| crystal | system | functional | instantaneous E_k of I in the surface-normal direction at 20.59 fs [eV] | instantaneous E_k of I in the surface-normal direction at 44.79 fs [eV] | instantaneous E_k of I in the surface-normal direction at 73.39 fs [eV] | instantaneous E_k of I in the surface-normal direction at 108.59 fs [eV] | instantaneous E_k of I in the surface-normal direction at 156.99 fs [eV] |
|---|---|---|---|---|---|---|---|
| Si(111) with an on-top H monolayer (one per top Si) in which I replaces H at an areal density of 0.9 nm⁻² | recoil ejection of I from the surface, outermost I coordinated to 1 Si of the surface, one run after a 4.247 eV kick straight out along the normal, lateral cell area 1.15 nm², 0 K | r²SCAN molecular dynamics | 3.58 | 2.55 | 1.60 | 0.89 | 0.60 |